crystal; symmetry; theory; remark; result
Li2Ni3(P2O7)2; P2_1/c; r2SCAN+U shifted to the HSE06 gap; -; "onset of direct absorption at 1 per μm 5.62 eV; calculated onset above band gap 0.05 eV; onset of direct absorption at 10 per μm 6.47 eV; direct absorption at 589 nm 0.00 per μm; efficiency of an ideal solar cell 0.5 μm thick by direct absorption 0.0 %"
intermetallic Y2Ag2Al3; Cmcm; DFT (r2SCAN); -; "permittivity at 633 nm (ε1) -0.92; permittivity at 633 nm (ε2) 17"
calcium scandium hydride (CaScH5); C2/c; DFT (r2SCAN); -; "quadrupole coupling size (Sc) 17.1 MHz; highest NQR line (Sc) 3.65 MHz"
SiBiP; P3m1; r2SCAN+rVV10; -; "states at the Fermi level per eV per atom of its element (Si 3p) 0.012; states at the Fermi level per eV per atom of its element (Bi 6s) 0.019; states at the Fermi level per eV per atom of its element (Bi 6p) 0.37; states at the Fermi level per eV per atom of its element (P 3p) 0.024"
CaSeBr; C2/m; r2SCAN+rVV10; -; "electron density of states mass 2.8 m_e; effective density of conduction states at 300 K 1.2e+20 per cm³; distance to the next conduction band 1.61 eV; hole mass 1.2 m_e; hole density of states mass 2.8 m_e; effective density of valence states at 300 K 1.2e+20 per cm³"
barium zirconium iridium oxide (Ba2ZrIrO6); Fm-3m; DFT (r2SCAN); -; "field gradient Vzz (Ba) 0.00 ×10²¹ V/m²; field gradient Vzz (Zr) 0.00 ×10²¹ V/m²; field gradient Vzz (Ir) 0.00 ×10²¹ V/m²; field gradient Vzz (O) 7.56 ×10²¹ V/m²; field gradient's asymmetry (O) 0.00; quadrupole coupling size (O) 4.68 MHz"
alpha-TmAlB4; -; DFT (r2SCAN); metallic, and in good metals electrons carry most of the heat; "bulk over shear modulus 1.16; longitudinal sound speed 7.78 km/s; transverse sound speed 4.92 km/s; mean sound speed 5.42 km/s; Debye temperature 751 K; minimum lattice thermal conductivity 2.1 W/(m K)"
Rb2Sn(IO3)6; R-3; r2SCAN with spin–orbit coupling; -; "valence spin splitting 0.00 meV; valence spin splitting coefficient α 0.00 eV Å; conduction spin splitting 0.00 meV; conduction spin splitting coefficient α 0.00 eV Å"
cerium iridium germanide (CeIrGe3); I4mm; DFT (r2SCAN); -; states at the Fermi level 0.28 per eV per atom
RuSb4; C2/c; r2SCAN+rVV10; -; "colour CIELAB (L*) 77; colour CIELAB (a*) 0.00; colour CIELAB (b*) -2; colour CIELAB (C*) 2"
Zr2FePt3Si4; P-4m2; DFT (r2SCAN); -; formation energy -0.9 eV/atom
CaLaON; Pbcm; hybrid DFT (HSE06); -; "calculated least direct gap 1.97 eV; calculated band gap with spin-orbit coupling 1.96 eV"